cubic zirconium(III) nitride (ZrN) in Fm-3m, tensile axis [111], superimposed isotropic tension held at 2 GPa, remaining stresses relaxed, with the hydrostatically expanded crystal as the stress and strain reference by DFT (r2SCAN) (remark: past the first instability in r2SCAN) -> shortest Zr-N distance (among the unstrained crystal's neighbours, at the highest stress) 2.61 Å, longest Zr-N distance (among the unstrained crystal's neighbours, at the highest stress) 2.61 Å